Simulation summary

[r²SCAN] tungstenite (WS2) (P63/mmc), nitrogen replacing sulfur complexed with interstitial hydrogen, 2H polytype, at the measured lattice, charge 0, C3v symmetry, local vibrational mode: the highest of 4, mainly a stretch of N-H: 1D anharmonic fundamental frequency along this mode = 3312 1/cm, anharmonic first-overtone frequency = 6468 1/cm, anharmonic fundamental frequency with H replaced by D = 2455 1/cm, anharmonicity-corrected H/D isotopic wavenumber ratio = 1.349, relative frequency shift due to anharmonicity Δν_anh/ν_harm = -4.4 %
[r²SCAN] BN (F-43m), interstitial hydrogen complexed with interstitial hydrogen, charge 0, C3v symmetry, local vibrational mode: the 2nd highest of 3, mainly a stretch of B-H: 1D anharmonic fundamental frequency along this mode = 3195 1/cm, anharmonic first-overtone frequency = 6311 1/cm, anharmonic fundamental frequency with H replaced by D = 2355 1/cm, anharmonicity-corrected H/D isotopic wavenumber ratio = 1.357, relative frequency shift due to anharmonicity Δν_anh/ν_harm = -2.3 %